With MACE-MPA-0 (machine-learned potential), we obtain for Pb2CoSe2Te (P3m1) an E_f of -0.25 eV atom⁻¹.